DFT results

gaseous CrCp, name: (cyclopentadienyl)chromium | ωB97M-V//ωB97X-D3(BJ) | Cr(4s) character of the attached electron's orbital at the anion's equilibrium geometry: 77 % | Cr(3d) character of the attached electron's orbital at the anion's equilibrium geometry: 9 % | weight of the relaxed anion's excess-electron orbital outside the span of the occupied free-atom shells: 10 % | root-mean-square radius of the excess electron's orbital at the optimized anion geometry: 2.4 Å